Calculated properties

crystal, space group, system, theory, remark, result
tetragonal Ni3Co4Fe, No. 139, -, "phonons alone in PBEsol, with the spins held in order, at 300 K", -, "phonon contribution to the electrical resistivity at 300 K 2.37 micro-ohm cm; electronic mean free path ℓ (300 K, phonon scattering only) 61.6 nm"
τ-AlMn, No. 123, -, "phonons alone in PBEsol, with the spins held in order, at 300 K", relaxed again to a c axis 9% shorter than its try's, "phonon contribution to the electrical resistivity at 300 K 14.18 micro-ohm cm; electronic mean free path ℓ (300 K, phonon scattering only) 10.9 nm"
orthorhombic Y3Sb2Te, No. 71, spin-orbit: if heavy, "the Boltzmann equation for a metal (on r2SCAN's electron-phonon coupling, with PBEsol's spin-orbit correction)", -, "phonon contribution to the electrical resistivity at 300 K 20.10 micro-ohm cm; phonon-limited resistivity at 300 K along the most conductive direction (r2SCAN, with any spin-orbit correction) 19.42 micro-ohm cm; resistivity anisotropy ρ_max/ρ_min (r2SCAN, with any spin-orbit correction) 1.06; electron mean free path λ at 300 K (r2SCAN, with any SOC correction) 12.5 nm; Drude relaxation time at 300 K (r2SCAN, with any spin-orbit correction) 16.2 fs; r2SCAN square-wire resistivity ρ (w = 8 nm, T = 300 K, any SOC correction included) 36.3 micro-ohm cm"
cubic Tc2VNb, No. 225, spin-orbit: if heavy, "phonons alone in r2SCAN, at 300 K", -, "phonon contribution to the electrical resistivity at 300 K 9.81 micro-ohm cm; electron mean free path λ at 300 K (r2SCAN, with any SOC correction) 21.4 nm"